With r2SCAN+rVV10, we obtain for the reaction WF6 → WF5* + F* (dissociative adsorption) on unpassivated Mo(110) surface (1.12 nm² cell) (remark: not checked against measurements; other bonds change too) a reaction energy with the separated reactants as the zero of energy, to the product of -4.04 eV.